Computed values

Crystal; Symmetry; Case; Method; Remark; Result
Pd3Zr3Sb4; I-43d; -; r²SCAN; without LO-TO splitting; highest optical phonon frequency at Γ 234 cm-1
SrBa4O5; I4/m; -; r²SCAN; -; "centroid of the Ba-projected phonon DOS 96 cm-1; centroid of the Sr-projected phonon DOS 126 cm-1; centroid of the O-projected phonon DOS 238 cm-1"
IrBiSr2O6; R-3; -; r²SCAN; has imaginary modes; wavenumber of the most imaginary phonon mode -159 cm-1
Bi2Ba2O5; P21/c; CB electrons; HSE06 with spin–orbit coupling; -; "S (300 K, doping 1e+18 cm⁻³) -430 μV K⁻¹; S (300 K, doping 1e+19 cm⁻³) -237 μV K⁻¹; S (300 K, doping 1e+20 cm⁻³) -83 μV K⁻¹; S (300 K, doping 1e+21 cm⁻³) -20 μV K⁻¹"
Pt2Mo-type Ni2V; -; -; r²SCAN; -; "vibrational free energy F_vib at T = 50 K 39 meV per atom; vibrational free energy F_vib at T = 100 K 38 meV per atom; vibrational free energy F_vib at T = 200 K 25 meV per atom; vibrational free energy F_vib at T = 298 K 2 meV per atom; vibrational free energy F_vib at T = 600 K -110 meV per atom; vibrational free energy F_vib at T = 1000 K -317 meV per atom"
AlInSrS4; Cmcm; -; r2SCAN+rVV10; without LO-TO splitting; highest optical phonon frequency at Γ 463 cm-1
orthorhombic Ca2Si; Pnma; -; r²SCAN; -; "average second-order on-site IFC of Ca atoms 65 N/m; average second-order on-site IFC of Si atoms 76 N/m"
Li2Sn(OH)6·2H2O; P21/c; -; r2SCAN+rVV10; -; "1D u_rms(Li) at 0 K 0.082 Å; 1D u_rms(Sn) at 0 K 0.036 Å; 1D u_rms(O) at 0 K 0.064 Å; 1D u_rms(H) at 0 K 0.128 Å"
CuYSeS; P3m1; evaluated at temperature T = 300 K; r²SCAN; -; "size of cubic forces relative to harmonic forces in per cent for classical thermal motion 22; percentage share of four-phonon interactions in the scattering of heat-conducting phonons 11; percent of lattice heat conduction due to interband phonon tunneling 3"
FeMg2Na2H8; Pbam; free holes; r2SCAN with spin–orbit coupling; The holes are so heavy that they may hop rather than move in bands, which the calculation assumes; "S (300 K, doping 1e+18 cm⁻³) 765 μV K⁻¹; S (300 K, doping 1e+19 cm⁻³) 567 μV K⁻¹; S (300 K, doping 1e+20 cm⁻³) 369 μV K⁻¹; S (300 K, doping 1e+21 cm⁻³) 177 μV K⁻¹"
Ca2NI; P63/mmc; CB electrons; HSE06 with spin–orbit coupling; -; "S (900 K, doping 1e+18 cm⁻³) -705 μV K⁻¹; S (900 K, doping 1e+19 cm⁻³) -507 μV K⁻¹; S (900 K, doping 1e+20 cm⁻³) -312 μV K⁻¹; S (900 K, doping 1e+21 cm⁻³) -137 μV K⁻¹"
CsCa(N3)3·H2O; P-1; -; r²SCAN; -; "high-frequency edge of the phonon DOS 3554 cm-1; highest LO phonon frequency at Γ 3554 cm-1; phonon band centre 686 cm-1; first-moment Debye temperature 1317 K; widest gap in the phonon density of states 1235 cm-1; zero-point energy correction 127.6 meV per atom"
NiMgP2O7; C2; -; r2SCAN+U; without LO-TO splitting; highest optical phonon frequency at Γ 1145 cm-1
PdZrSi; Pnma; -; r²SCAN; -; "centroid of the Zr-projected phonon DOS 173 cm-1; centroid of the Pd-projected phonon DOS 145 cm-1; centroid of the Si-projected phonon DOS 318 cm-1"
C2H3KS3; P21/c; CB electrons; r2SCAN with spin–orbit coupling; -; "S (900 K, doping 1e+18 cm⁻³) -771 μV K⁻¹; S (900 K, doping 1e+19 cm⁻³) -573 μV K⁻¹; S (900 K, doping 1e+20 cm⁻³) -374 μV K⁻¹; S (900 K, doping 1e+21 cm⁻³) -172 μV K⁻¹"
La3MnGaS7; P63; at 300 K; r²SCAN; -; "lattice thermal conductivity κL 1.8 W/(m·K); lattice thermal conductivity κl in the absence of isotopic disorder 1.8 W/(m·K); lattice contribution to the thermal conductivity with 100 nm grains 1.2 W/(m·K); thermal diffusivity of the lattice 1.1 mm²/s; volumetric specific heat at constant volume 1.66 MJ/(m³ K); heat-capacity-weighted anharmonic linewidth (% of frequency) 2.7"
sigma-phase AlTa2; -; evaluated at temperature T = 600 K; r²SCAN; -; "size of cubic forces relative to harmonic forces in per cent for classical thermal motion 15; percentage share of four-phonon interactions in the scattering of heat-conducting phonons 14; percent of lattice heat conduction due to interband phonon tunneling 2"
IrTiSrO6; P312; evaluated at temperature T = 600 K; r²SCAN; -; "lattice thermal conductivity along the a axis 2.3 W/(m·K); b-direction phonon thermal conductivity kph 2.3 W/(m·K); c-axis lattice thermal conductivity 1.3 W/(m·K)"
BiAg5F8; I-4; -; HSE; -; "optical dielectric constant 3.41; n 1.85; optical anisotropy Δn 0.026; below-gap reflectance 0.089; electronic dipole polarizability 20.9 Å³ per formula unit"
MgCu2O4; I41/a; Cu 2p core level, reference: copper, in space group 225; r²SCAN; -; "electron binding energy with the valence band edge Ev taken as zero 933.14 eV; core-level shift (CLS) 0.44 eV; initial-state core-level shift 0.69 eV; final-state screening contribution to the chemical shift -0.24 eV"
ScMn3Ba4O12; R-3m; evaluated at temperature T = 300 K; r2SCAN+U; -; "heat-carrier mean free path (median) 36 nm; median phonon group velocity (heat-carrying modes) 2.8 km/s; median phonon scattering time for heat-carrying modes 13 ps"
Gd4Si3S12; R3c; evaluated at temperature T = 300 K; r²SCAN; -; "lattice thermal conductivity κL 0.60 W/(m·K); lattice thermal conductivity κl in the absence of isotopic disorder 0.60 W/(m·K); lattice contribution to the thermal conductivity with 100 nm grains 0.54 W/(m·K); thermal diffusivity of the lattice 0.36 mm²/s; volumetric specific heat at constant volume 1.69 MJ/(m³ K); heat-capacity-weighted anharmonic linewidth (% of frequency) 3.2"
Hg4SeS3; Pmn21; -; r2SCAN+rVV10; -; "phonon band centre 135 cm-1; first-moment Debye temperature 259 K; widest gap in the phonon density of states 43 cm-1; zero-point energy correction 25.1 meV per atom; specific isochoric heat capacity cv at T = 298 K 0.194 J/(g K)"
AlLa3Se6; Cmc21; -; r2SCAN+rVV10 and r2SCAN; -; "largest longitudinal piezoelectric stress constant 0.09 C/m²; max. longitudinal piezo coefficient d 1.5 pC/N; max. piezo charge constant d (shear mode) 3.0 pC/N; magnitude of the hydrostatic piezoelectric strain constant 1.6 pC/N; piezoelectric voltage constant g33 maximized over crystal orientation 13.0 mV m/N; maximum thickness-mode electromechanical coupling coefficient k_t² 0.1 %"